DFT results

Crystal & System & Method & Remark & Quadrupole coupling C_Q of ⁶⁷Zn [MHz] & Field-gradient asymmetry η \\
\hline
amorphous InGaZnO4 of low density (5.53 g/cm³) & Zn atom (bonded to 4 O at 1.84 to 2.15 Å), defect-free, quenched sample 3 & r2SCAN & such values missed their lab check; a learned potential made the glass & -35.8 & 0.53 \\